DFT results

Q: What does PBEsol on HSE06 geometries give for the point defect C(O) in baddeleyite (ZrO2) (charge -1, spin 1/2, on the O site with 4 Zr at a mean 2.21 Å, about C1 symmetry, nucleus: Zr with 6 O at 2.10 to 2.25 Å and 1 C at 2.24 Å, 2.24 Å from the atom with the most spin) (remark: this charge is never the stable one; the isotropic part is numerically unsure by about 3 MHz; the isotropic part lacks core polarization)?
A: The isotropic ⁹¹Zr hyperfine coupling a is 8.40 MHz.